Simulation summary

## Mg$_3$Cd$_2$HgTe$_6$ (Cm, no. 8), neutral missing Te atom (site 6 of 6), 36-atom cell, chemical potentials of the pure elements
r²SCAN results
formation energy: 3.50 eV

## HfTi$_2$Ge$_2$ (P4/mbm, no. 127), neutral C at an interstitial site, 30-atom cell, chemical potentials of the pure elements
optB88-vdW results
remark: doubtful: it includes the strain energy of another functional's geometry
formation energy: -0.06 eV

## ZrRh$_6$Ge$_4$ (P-6m2, no. 187), neutral C at an interstitial site, 33-atom cell, chemical potentials of the pure elements
MACE-MPA-0 (machine-learned potential) results
formation energy: 1.36 eV

## CaIn$_2$TiO$_6$ (R3, no. 146), neutral missing Ti atom, 40-atom cell, chemical potentials of the pure elements
HSE results
remark: doubtful: it includes the strain energy of another functional's geometry
formation energy: 16.87 eV

## ordered Ta$_{0.5}$Nb$_{0.5}$W$_7$ (Cmmm, no. 65), neutral Ta-on-W antisite defect (site 2 of 6), 32-atom cell, chemical potentials of the pure elements
GGA-PBEsol results
formation energy: -0.36 eV

## Hf$_2$Zr$_3$Sb$_3$ (P6$_3$/mcm, no. 193), neutral missing Zr atom, 32-atom cell, chemical potentials of the pure elements
GGA-PBEsol results
formation energy: 1.26 eV

## ZrGe$_2$Si$_3$N$_8$ (Imm2, no. 44), neutral missing Ge atom, 28-atom cell, chemical potentials of the pure elements
SevenNet-l3i5 (machine-learned potential) results
formation energy: 6.53 eV

## MgTaRh$_2$ (I4/mmm, no. 139), neutral missing Rh atom, 32-atom cell, chemical potentials of the pure elements
GGA-PBEsol results
formation energy: 2.68 eV

## ordered InP$_{0.375}$As$_{0.125}$Sb$_{0.5}$ (Pm, no. 6), neutral As-on-Sb antisite defect (site 1 of 4), 32-atom cell, chemical potentials of the pure elements
r²SCAN+SOC results
remark: doubtful: it includes the strain energy of another functional's geometry
formation energy: -0.36 eV

## PdIn2 (I4/mcm), neutral In vacancy, 24-atom cell, In-rich
r²SCAN+SOC results
remark: doubtful: it includes the strain energy of another functional's geometry
formation energy: 1.09 eV

## ordered In$_{0.375}$Ga$_{0.5}$Al$_{0.125}$Sb (Pm, no. 6), neutral In interstitial, 32-atom cell, chemical potentials of the pure elements
r²SCAN+SOC results
remark: doubtful: it includes the strain energy of another functional's geometry
formation energy: 2.47 eV

## tetragonal SrNbO$_3$, neutral missing O atom (4-fold site), 40-atom cell, chemical potentials of the pure elements
HSE results
remark: doubtful: it includes the strain energy of another functional's geometry
formation energy: 6.11 eV